Computed values

| Compound | Symmetry | Case | Method | Remark | Result |
|---|---|---|---|---|---|
| Ag<sub>2</sub>SnGeSi<sub>2</sub>P<sub>6</sub> | P1 | - | optPBE-vdW | - | density of states within about 0.4 eV of the Fermi level 0.138 states/eV per atom |
| Ca<sub>2</sub>PtCuAl<sub>4</sub> | Pm | - | PBEsol | - | density of states within about 0.4 eV of the Fermi level 0.392 states/eV per atom |
| MgFe<sub>6</sub>P<sub>4</sub> | P-6m2 | substitutional oxygen on the phosphorus site (6-fold site), 1 in 12 | TM | doubtful: the result may owe much to the strain of another method's geometry | spin polarisation near the Fermi level -35.95 % |
| Nb<sub>4</sub>O<sub>5</sub> | P4<sub>2</sub>/nmc | substitutional nitrogen on the oxygen site (site 1 of 2), 10% N | r²SCAN-L | - | density of states within about 0.4 eV of the Fermi level 0.368 states/eV per atom |
| V<sub>2</sub>W<sub>2</sub>CN<sub>3</sub> | Fmm2 | neutral nitrogen vacancy (next to 4 V and 2 W), 24-atom cell | r2SCAN | - | density of states within about 0.4 eV of the Fermi level 0.274 states/eV per atom; spin polarisation near the Fermi level 21.83 %; net spin moment of the cell 3.175 μB; largest spin moment on one atom 0.642 μB |
| Ni<sub>3</sub>ZnAl<sub>2</sub> | P4/mmm | (110) surface, 4.1 Å film | LDA | doubtful: it includes the strain energy of another functional's geometry | surface energy 2.06 J/m² |
| AgBiW<sub>2</sub>O<sub>8</sub> | I-4 | neutral interstitial oxygen, 24-atom cell, from the pure elements | r2SCAN | doubtful | formation energy 2.41 eV |
| YCo<sub>2</sub>Si<sub>2</sub> | I4/mmm | (100) surface, 5.7 Å film | vdW-DF3-opt2 | - | density of states within about 0.2 eV of the Fermi level 0.894 states/eV per atom |
| Cs2MgCl4 | I4/mmm | - | r2SCAN | - | elastic constant C44 4.10 GPa; Poisson's ratio (Hill average) 0.316; longitudinal speed of sound in a polycrystal 3.184 km/s; transverse speed of sound in a polycrystal 1.652 km/s; elastic Debye temperature 174.2 K |
| TaRhAl<sub>2</sub> | P4/mmm | (110) surface, 16.5 Å film | HSEsol | doubtful: it includes the strain energy of another functional's geometry | surface energy 2.36 J/m² |
| LiZnCl<sub>3</sub> | - | neutral chlorine vacancy (2-fold site) in a sheet, 40-atom cell | r2SCAN | doubtful | ionization potential 6.20 eV |
| BaGa<sub>2</sub>Ge<sub>2</sub> | Cmcm | - | r2SCAN | - | formation energy -0.47 eV per atom |